DFT results

- HF* dissociation to F* and H* on the Co(0001) surface: RPBE//rev-vdW-DF2 transition-state energy relative to the adsorbed reactant 0.73 eV, ETS relative to the gas-phase reactant 0.68 eV
- the aqueous reaction H2O + Sn(OH)2(CH3)(OSn(OH)3) → Sn(OH)3(CH3) + Sn(OH)4, undissociated molecules at 1 mol/L in pure water, no explicit solvent: DLPNO-CCSD(T)/CBS//B3LYP-D4 plus ωB97M-V/SMD solvation (remark: checked against only a few measurements) ΔG_rxn at 25 °C -2.0 kJ mol⁻¹
- the gas-phase dissociation TiCl2(OtBu)⁻ → TiCl2 + OtBu⁻: ωB97M-V//ωB97X-D3(BJ) (remark: not checked against measurements) 0 K dissociation energy 4.18 eV
- amorphous multicomponent oxide with In, Ga and Zn cations in a mole ratio of 3:1:2, Zn atom (bonded to 4 O; to 5 O without the defect; 3.53 Å from the defect) at an O vacancy (charge +2; the missing O was bonded to 2 In and 1 Ga; nearest metals In at 2.2 Å, In at 2.5 Å, Ga at 3.0 Å, Ga at 3.1 Å and In at 3.3 Å): r2SCAN (remark: such values missed their lab check; a learned potential made the glass; includes a lasting rearrangement of the glass) QCC C_Q for Zn-67 -27.4 MHz, ηQ 0.59
- θ-Al₂O₃, Hᵢ-Mg_Al associate, most stable configuration of each charge state: HSE06 (remark: the pair may not be bound; not checked against measurements) ε(0/2−) − Ev 4.98 eV, dε(0/-2)/dP, referenced to the VBM 15 meV/GPa, ∂(E_CBM − ε(0/-2))/∂P 31 meV/GPa
- an isolated pair of neutral He and Kr atoms, lowest electronic state found, relative to the separate atoms: scalar-relativistic ωB97M-V (remark: the same calculation in r2SCAN missed its lab check on noble gases' repulsion below 80 eV) pair interaction energy at an interatomic distance of 0.7 Å 73.01 eV, pair interaction energy at an interatomic distance of 0.8 Å 48.72 eV, pair interaction energy at an interatomic distance of 0.9 Å 34.62 eV, pair interaction energy at an interatomic distance of 1 Å 25.46 eV, pair interaction energy at an interatomic distance of 1.1 Å 18.80 eV, pair interaction energy at an interatomic distance of 1.2 Å 13.88 eV
- α-cristobalite SiO2(101) with 4.9 single silanols per nm², Ta atom (in C10H31N5Ta; bonded to 5 N, and to O of the surface) of reacted Ta(NMe2)5 (turned into C10H31N5Ta (with H from the slab, on O)), coverage 0.61 per nm²: r2SCAN+rVV10 (remark: other products may be lower) minimum Ta–N bond length 2.04 Å, longest Ta–N bond length 2.44 Å, Ta–O(surf) bond length 2.01 Å, height above the topmost non-hydrogen atom of the adsorbate-free surface 2.0 Å
- Nb(110) with 0.8 Cl/nm² on the terrace, etch step *NbO + *Cl → NbOCl(g) (the Nb is an adatom, and takes Cl from the terrace), periodic surface cell, 1.23 nm² in area: RPBE//r2SCAN+rVV10 (remark: not checked against measurements; its electronic state is in doubt; the saddle may be that of another motion) Ea 0.36 eV, reverse reaction barrier with an intermediate as the initial state 0.20 eV